Crystal  System  Functional  Remark  Result
β-Al0.25In0.25Ga1.5O3/β-Ga2O3 on β-Al0.25Ga1.75O3(010)  -  a dielectric-dependent hybrid+SOC  -  CBO (β-Ga2O3 relative to β-Al0.25In0.25Ga1.5O3) 0.009 eV; calculated band gap of β-Al0.25In0.25Ga1.5O3 5.039 eV; calculated band gap of β-Ga2O3 5.107 eV
LuTi/amorphous alumina gate stack  -  DFT-r2SCAN  a learned potential made the glass; this method failed a lab check: effective work function on HfO₂  effective gate work function φm,eff 3.304 eV
Bi in place of Si at the interface of NiSi2(110) on Si(110)  1.59×10¹⁴ per cm²  DFT-HSE06  an idealized interface; the same calculation in r2SCAN failed its lab check  dopant segregation energy (interface minus Si bulk) -0.68 eV; interfacial segregation energy relative to bulk NiSi2 -1.51 eV; partitioning energy (bulk NiSi2 minus bulk Si) 0.83 eV; n-SBH shift relative to the undoped interface -0.10 eV
Nb3Zr/amorphous hafnium oxide gate stack  -  r²SCAN with HSE06 band edges  a learned potential made the glass; doubtful  φBp 4.247 eV
amorphous TixGe1−xO2 (x = 0.7) gate dielectric on InGaP2  -  r²SCAN with hybrid band edges  a learned potential made the glass; this method failed its lab check  CBO (Ti0.7Ge0.3O2 relative to InGaP2) 1.131 eV; VBO (hole barrier) 2.682 eV
Hf5Sn3/3C-SiC(001) contact  -  DFT-r2SCAN  -  interfacial energy 1.91 J/m²
ferroelectric orthorhombic hafnium oxide (100)/tetragonal copper zinc germanium sulfide (001) heterojunction  -  r²SCAN+rVV10 with HSE06 band edges  -  VBO (HfO2 relative to Cu2ZnGeS4) -3.55 eV; CBO (HfO2 relative to Cu2ZnGeS4) 0.83 eV
orthorhombic Pb2OClF(010)/orthorhombic bismuth indate (110) heterojunction  -  r²SCAN+rVV10 with HSE06 band edges  -  VBO (Pb2OClF relative to BiInO3) -0.25 eV
Pnma GeSe(100) on Aea2 Si2CN4(100)  -  r²SCAN+rVV10 with HSE06 band edges  -  VBO (GeSe relative to Si2CN4) 2.34 eV; CBO (GeSe relative to Si2CN4) -2.10 eV
MgSe1−xTex (x = 0.125)/InxAl1−xAs (x = 0.375) heterojunction, (110) orientation, at the in-plane lattice constant of InP  -  HSE06+SOC  -  VBO (MgSe0.875Te0.125 relative to In0.375Al0.625As) -1.235 eV; calculated band gap of MgSe0.875Te0.125 3.084 eV; calculated band gap of In0.375Al0.625As 1.559 eV
holmium/InGaP2(110) contact  -  DFT-r2SCAN  -  interfacial energy -4.12 J/m²
largely disordered VZr/amorphous zirconia gate stack, with 4.5 O/nm² at the interface  -  DFT-r2SCAN  a learned potential made the glass  separated-electrode WF 3.656 eV
Mo2B on Si(001)  -  DFT-r2SCAN  -  interfacial energy 1.26 J/m²
zircon-type yttrium orthovanadate (100)/hexagonal SrCuAs(0001) stack  -  r²SCAN+rVV10  -  ideal work of separation 0.92 J/m²; shortest film–substrate distance 2.48 Å; interface dipole (ID) 2.38 eV
cubic zinc selenide (100)/orthorhombic Sr3Sn2O7(100) stack  -  r²SCAN+rVV10  -  ideal work of separation 1.00 J/m²; shortest film–substrate distance 1.93 Å; interface dipole (ID) 2.40 eV
Bi on the shared Ge/Si sublattice at the interface of CoSi2(001) with Si0.5Ge0.5(001)  impurity sheet density 1.62×10¹⁴ cm⁻²  DFT-r2SCAN  a lone dopant may differ; an idealized interface; this method failed its lab check  n-SBH shift relative to the undoped interface -0.11 eV
L12 TmIn3(100)/silicon carbide (110) (F-43m) stack  -  r²SCAN+rVV10  -  shortest film–substrate distance 2.28 Å; interface dipole (ID) -1.74 eV
P6/mmm TaB2(10-11) on F-43m AlP(110)  -  r²SCAN+rVV10  this method failed a lab check: work of separation  ideal work of separation 1.54 J/m²
orthorhombic BiTi8O7(010)/layered hexagonal MgMoN2(0001) stack  -  r²SCAN+rVV10  this method failed a lab check: work of separation  ideal work of separation 1.58 J/m²
hafnium disilicide/silicon(111) contact, with interfacial W  -  r²SCAN with HSE06 band edges  this method failed its lab check  φBn 0.46 eV; φBp 0.66 eV
cubic neodymium monoselenide (100)/tetragonal InGaAs2(001) [zincblende (100)] stack  -  r²SCAN+rVV10  -  shortest film–substrate distance 2.82 Å; interface dipole (ID) -1.17 eV
largely disordered Ca3Tc/amorphous hafnium oxide gate stack, with 2 O/nm² at the interface  -  DFT-r2SCAN  a learned potential made the glass; this method failed its lab check  effective gate work function φm,eff 3.314 eV
cubic aluminum arsenide (110) with a D03 triiron silicide (110) overlayer  -  r²SCAN+rVV10 with HSE06 band edges  this method failed a lab check: a barrier's change between two metals on one substrate  φBn 0.47 eV; φBp 1.51 eV
potassium niobate/La0.5Bi0.5Al0.25In0.75O3 heterojunction, (001) orientation, at the in-plane lattice constant of La0.5Bi0.5Al0.25In0.75O3  -  a dielectric-dependent hybrid+SOC  -  VBO (KNbO3 relative to La0.5Bi0.5Al0.25In0.75O3) -0.541 eV; calculated band gap of KNbO3 2.828 eV; calculated band gap of La0.5Bi0.5Al0.25In0.75O3 3.873 eV
orthorhombic silver metagermanate (001)/α-CaF2(110) stack  -  r²SCAN+rVV10  -  ideal work of separation 0.92 J/m²; shortest film–substrate distance 2.22 Å; interface dipole (ID) 1.91 eV
substitutional N on the Ge site at the NiGe(010)/Ge(001) interface  impurity sheet density 1.55×10¹⁴ cm⁻²  DFT-HSE06  another sort of site lies lower; an idealized interface; the same calculation in r2SCAN failed its lab check  dopant segregation energy (interface minus Ge bulk) -1.82 eV; interfacial segregation energy relative to bulk NiGe -2.47 eV; partitioning energy (bulk NiGe minus bulk Ge) 0.65 eV
hafnium nitride/SiGe(110) contact  -  DFT-r2SCAN  -  interfacial energy 1.37 J/m²
Al in place of Si at the interface of TiSi(111) on Si(001)  1.12×10¹⁴ per cm²  DFT-r2SCAN  an idealized interface; this method failed its lab check  n-type Schottky barrier ΦBn 0.41 eV; hole Schottky barrier height 0.37 eV
PdGa/aluminum arsenide (110) contact  -  r²SCAN with HSE06 band edges  this method failed its lab check  φBn 0.99 eV; φBp 1.00 eV
interstitial O at the WSi2(110)/Si(001) interface  impurity sheet density 1.12×10¹⁴ cm⁻²  DFT-HSE06  another sort of site lies lower; an idealized interface; the same calculation in r2SCAN failed its lab check  dopant segregation energy (interface minus Si bulk) -0.67 eV; interfacial segregation energy relative to bulk WSi2 -4.48 eV; partitioning energy (bulk WSi2 minus bulk Si) 3.81 eV; n-SBH shift relative to the undoped interface 0.03 eV
monolayer phosphorene on RhTe2  -  r²SCAN+rVV10  -  unrelaxed work of separation W_sep 0.335 J/m²; monolayer–substrate separation 3.406 Å; contact work function 5.159 eV; vacuum level change (sheet-covered minus bare surface) -0.103 eV
cubic rubidium bromide (100) with a hexagonal strontium(10-10) overlayer  -  r²SCAN+rVV10 with HSE06 band edges  this method failed a lab check: a barrier's change between two metals on one substrate  φBn 0.32 eV; φBp 5.04 eV